Calculated properties

Q: What does DFT (PBEsol) give for the Ti-Mo-Pt compound Ti₃MoPt in Cmcm, #63?
A: The ΔEf is -0.55 eV per atom.